Simulation summary

hydroxyl-covered anatase TiO<sub>2</sub>(001) with a terminal OH density of 4.7 × 10¹⁴ cm⁻², Ti atom (in C4H13N2OTi; bonded to O and 2 N, and to O of the surface) of the adsorbed product of the step O-Ti(NMe2)3* + OH → O-Ti(NMe2)2(OH)* + NMe2 (earlier: Ti(NMe2)4 binds at O-H and loses NMe2 as HNMe2), adsorption density 0.78 nm⁻² by HSE06 ΔSCF on r2SCAN+rVV10 geometries (remark: not checked against measurements; the real surface's full reconstruction is left out; the product may have lower forms; less sure for a transition metal in a compound) → core-level Ti 2p3/2 binding-energy shift (relative to Ti bonded to 4 N in gaseous Ti(NMe2)4) 0.90 eV
Si<sub>0.5</sub>Ge<sub>0.5</sub>(100)-(2×1) slab whose dimer atoms each carry one H, Ti atom (in C6H18N3Ti; bonded to 3 N, and to Si of the surface) of the adsorbed product of the step Si-H* + Ti(NMe2)4 → Si-Ti(NMe2)3* + HNMe2, adsorption density 0.82 nm⁻² by PBEsol ΔSCF on r2SCAN+rVV10 geometries (remark: not checked against measurements; one random arrangement of the alloy; the product may have lower forms; less sure for a transition metal in a compound) → core-level Ti 2p3/2 binding-energy shift (relative to Ti bonded to 4 N in gaseous Ti(NMe2)4) -0.34 eV
clean C54 TiSi<sub>2</sub>(001) surface, surface Ti atom (bonded to 8 Si, and to C of the adsorbate; 0.1 Å above the adsorbate-free surface's top heavy atom) beside intact adsorbed BMe3, adsorption density 0.64 nm⁻² by RPBE ΔSCF on r2SCAN+rVV10 geometries (remark: its lab check passed, but had no case like this; the thin slab distorts; the surface is metastable, as it has a lower form; a bond of the surface opens) → core-level Ti 2p3/2 binding-energy shift (relative to the substrate's own line) 0.72 eV
NH/TiN(111) (1 ML, bulk-continuation N sites), surface Ti atom (bonded to 3 N, and to 2 O of the adsorbate; 0.9 Å above the adsorbate-free surface's top heavy atom) beside intact adsorbed RuO4, adsorption density 1.08 nm⁻² by r2SCAN ΔSCF on r2SCAN+rVV10 geometries (remark: its lab check passed, but had no case like this; an idealized termination; a bond of the surface opens) → core-level Ti 2p3/2 binding-energy shift (relative to the substrate's own line) 1.01 eV, initial-state part of the Ti 2p3/2 shift (relative to the substrate's own line) 0.19 eV, final-state (screening) part of the Ti 2p3/2 shift (relative to the substrate's own line) 0.82 eV